DFT results

We ran PBEsol on HSE06 geometries on C on O's site in alpha-quartz SiO2 in P3221 (charge 0, spin 1, about C1 symmetry, nucleus: C with 2 Si at 1.79 Å, part of the defect and with the most spin) and found that its isotropic ¹³C hyperfine coupling a is 90.2 MHz, its axial ¹³C hyperfine coupling b (A∥ = a + 2b) is -35.2 MHz and its net spin on the atom (in its Voronoi cell) is 1.637 electrons.
We ran r2SCAN on HSE06 geometries on the carbon-hydrogen pair (Cᵢ–Hᵢ) in 4H-SiC (4H polytype, charge 0, spin 1/2, about Cs symmetry, nucleus: C with 4 Si at 1.88 to 1.91 Å, 3.01 Å from the atom with the most spin, mean of 2 alike) (remark: in a test radical the isotropic part was over 25% off the all-electron value) and found that its isotropic ¹³C hyperfine coupling a is 19.5 MHz and its axial ¹³C hyperfine coupling b (A∥ = a + 2b) is 1.86 MHz.
We ran HSE on Al on C's site in C in Fd-3m (charge +1, spin 1, about C3v symmetry, nucleus: C with 4 C at 1.53 to 1.55 Å, 2.35 Å from the atom with the most spin, mean of 9 alike) (remark: probably depends on the cell's size) and found that its isotropic ¹³C hyperfine coupling a is 5.91 MHz, its axial ¹³C hyperfine coupling b (A∥ = a + 2b) is 2.51 MHz, its net spin on the atom (in its Voronoi cell) is 0.035 electrons, its net s spin on the atom (in its PAW sphere) is 0.002 electrons and its net p spin on the atom (in its PAW sphere) is 0.025 electrons.
When a substitutional carbon impurity at the oxygen site in tetragonal rutile SnO₂ (charge -1, spin 1/2, about C2v symmetry, nucleus: C with 3 Sn at 2.06 to 2.08 Å, part of the defect and with the most spin) is calculated with HSE, the isotropic ¹³C hyperfine coupling a is 87.7 MHz, the axial ¹³C hyperfine coupling b (A∥ = a + 2b) is 71.7 MHz, the net spin on the atom (in its Voronoi cell) is 0.885 electrons, the net s spin on the atom (in its PAW sphere) is 0.027 electrons and the net p spin on the atom (in its PAW sphere) is 0.415 electrons.
We ran DD-PBE0 on HSE06 geometries on the boron-carbon pair (B_Si–Cᵢ) in c-Si (charge 0, spin 1/2, about C2v symmetry, nucleus: C with 1 B at 1.47 Å and 2 Si at 1.87 Å, part of the defect and with the most spin) and found that its isotropic ¹³C hyperfine coupling a is 44.8 MHz, its axial ¹³C hyperfine coupling b (A∥ = a + 2b) is 45.3 MHz and its net spin on the atom (in its Voronoi cell) is 0.498 electrons.
We ran PBEsol on HSE06 geometries on a carbon interstitial in beta-Si₃N₄ in P6₃/m (charge 0, spin 1, about Cs symmetry, nucleus: C with 1 N at 1.40 Å and 3 Si at 1.86 Å, part of the defect, 1.4 Å from the atom with the most spin) and found that its isotropic ¹³C hyperfine coupling a is -16.1 MHz, its axial ¹³C hyperfine coupling b (A∥ = a + 2b) is -1.02 MHz and its net spin on the atom (in its Voronoi cell) is 0.138 electrons.